Simulation summary

interstitial H near the interface of Al2O3 on Ge(001), 0.5 Å into the amorphous Al2O3 from interface 2, the lower (001) face of Ge against Al2O3, bonded to 1 O at charge +1, bonded to 1 O at charge -1 by DFT-r2SCAN (remark: one site in one model; one charge is only metastable; the same calculation in HSE06 missed its lab check) => (+1/0) charge transition level above the Ge VBM 1.44 eV
interstitial hydrogen near the interface between GeO2 and Ge(110), 7.7 Å into the Ge from interface 1, bonded to 2 Ge at charge +1, bonded to 1 Ge at charge -1 by TASK (remark: one site in one model; a metastable level in HSE06; the same calculation in HSE06 missed its lab check) => (+1/0) charge transition level above the Ge VBM 0.52 eV
a Si vacancy near the interface of pseudomorphic Ge on Si(001), 3.4 Å into the Si from interface 1, at a site bonded to 4 Si by DFT-r2SCAN (remark: one site in one model; one charge is only metastable; a nearby site is lower; a lower state of another sort isn't counted; the defect moves or rebonds away from this site; the same calculation in HSE06 missed its lab check) => (0/-1) charge transition level above the Ge VBM -0.34 eV, (-1/-2) charge transition level above the Ge VBM -0.31 eV
regular Ge-Si bond near the SiO2/Ge(001) interface, 0.2 Å into the amorphous SiO2 from interface 2, at a site bonded to 2 Ge + 1 O + 1 Si by DFT-r2SCAN (remark: one site in one model; one charge is only metastable; a lower state of another sort isn't counted; includes a wider rearrangement of the stack; the defect moves or rebonds away from this site; the same calculation in HSE06 missed its lab check) => (+1/0) charge transition level above the Ge VBM -0.33 eV
interstitial oxygen near the interface between HfO2 and Ge(001), 1.1 Å into the Ge from interface 1, the upper (001) face of Ge against HfO2, bonded to 2 Ge at charge +2, bonded to 1 Ge + 1 Hf at charge -2 by DFT-HSE06 (remark: one site in one model; a metastable level; includes a wider rearrangement of the stack; its rebonding leaves an atom further out short of a bond; not converged with the cell's size; its depth differs with its charge; this method missed its lab check) => (-1/-2) charge transition level above the Ge VBM 0.44 eV, separation of the Ge conduction-band bottom from the -1/-2 charge-state transition level, E_CBM − ε 0.23 eV, Fermi level above the amorphous HfO2 VBM at which charge states -1 and -2 have equal formation energy 2.31 eV, thermodynamic transition level (-1/-2), energy below the conduction band minimum of amorphous HfO2 3.24 eV